At the r2SCAN level, neutral antisite hafnium on the nickel sublattice (Hf_Ni) (3-fold site) in HfTi2Ni2Si3 [No. 6] (32-atom host supercell) shows an average nearest-neighbor outward relaxation at the defect site of -0.007 angstrom and a maximum host-atom displacement of 0.354 angstrom.

According to PBEsol, the (110) surface of RuPt2Ni2Al5 [P4mm] (4.2 Å film) has a surface formation energy of 1.78 J/m2.

According to r2SCAN, Co3Ru3Ge2Si [No. 189] (remark: doubtful: the cell and its end members may not have kept one structure) has an alloy formation enthalpy from the P-62m parent compounds Ru6Ge2Si and Co6Ge2Si of -51.63 meV atom⁻¹.

At the HSE03 level, the (110) surface plane of Au8Ge [No. 139] (d_slab = 6.2 Å) (remark: doubtful: it includes the strain energy of another functional's geometry) shows a surface formation energy of 0.93 J/m2.

According to r2SCAN+D3(BJ), InSbS3 [No. 8] has a mean atomic volume of 23.4 Å3/atom.

At the PBEsol level, a neutral Pt-on-Zn antisite in PtPd9Zn2 [P4/mmm] (48-atom cell) shows a D(E) averaged from about 0.4 eV below to about 0.4 eV above EF of 1.161 states/eV per atom.

At the HSE06 level, layered LiNbO2 shows a calculated largest gap near EF of 2.676 eV and a calculated energy gap between occupied and unoccupied states of 2.450 eV.

At the r2SCAN level, Ca2Fe2P2CN [No. 74] shows a D(E) averaged from about 0.4 eV below to about 0.4 eV above EF of 0.264 states/eV per atom, a spin polarisation near the Fermi level of -2.12 %, a highest spin moment of any atom of 1.868 Bohr magnetons and an alloy formation enthalpy from the P4/nmm parent compounds CaFePN and CaFePC of -16.03 meV atom⁻¹.

At the HSE06 level, a neutral iridium vacancy (V_Ir) in IrIn3 [No. 63] (in the indium-rich limit, using a cell of 24 atoms) (remark: doubtful: it includes the strain energy of another functional's geometry) shows a ΔEf of 0.15 eV.

At the r2SCAN level, a (110) film of Sc2Au3Ag (about 12 Å thick, with Li for the outermost Ag) shows a work function Φ of 4.12 eV.

According to r2SCAN, calcium at the magnesium position (Ca_Mg) in MgRuIrGe [No. 216] (1 in every 8 substituted) has a D(E) averaged from about 0.4 eV below to about 0.4 eV above EF of 0.410 states/eV per atom.

At the evGW@r2SCAN level, germanium at the oxygen position (Ge_O) (next to 6 Ba) in Ba3SiO5 [No. 140] (1 in every 20 substituted) (remark: doubtful) shows a calculated largest gap near EF of 2.002 eV and a calculated energy gap between occupied and unoccupied states of 2.002 eV.

At the r2SCAN+SOC level, mercury at the aluminum position (Hg_Al) (next to 3 Ir, 2 Ni and 3 Rh) in IrRhNiAl3 [No. 156] (1 in every 18 substituted) (remark: doubtful: it includes the strain energy of another functional's geometry) shows a substitution energy E_sub of 3.05 eV.

According to HSE06, germanium at the phosphorus position (Ge_P) (site 3 of 3) in CuSi2P3 [No. 9] (1 in every 18 substituted) has a calculated largest gap near EF of 0.801 eV and a calculated energy gap between occupied and unoccupied states of 0.000 eV.

At the HSE12s level, the (11-20) surface plane of Hf4C2AsTe [No. 187] (d_slab = 6.9 Å) shows a D(E) averaged from about 0.2 eV below to about 0.2 eV above EF of 0.394 states/eV per atom.

At the r2SCAN level, Mg4PdPtCu6 [No. 166] shows a D(E) averaged from about 0.4 eV below to about 0.4 eV above EF of 0.306 states/eV per atom.